First-principles data

ZrTiPtSe6 (R3) / rev-vdW-DF2 (remark: doubtful: the gap is so narrow that the bands may be inverted) / harmonic mean of the directional hole effective masses 0.257 m_0
GdGa2AlO6 (Cm), using the InGa2AlO6 cell parameters / GGA-PBE (remark: doubtful) / harmonic mean of the directional hole effective masses 1.429 m_0
GaAl2BN4 (P3m1) / GGA-PBEsol / harmonic mean of the directional hole effective masses 0.664 m_0 / shear modulus (VRH average) 86.84 GPa / VRH Young's modulus 230.0 GPa / C11 318.4 GPa / C12 198.0 GPa
Na2SrSiS4 (P-42c) / r²SCAN / harmonic mean of the directional hole effective masses 1.342 m_0 / total energy with respect to the I-42m-ordered phase 117.9 meV/atom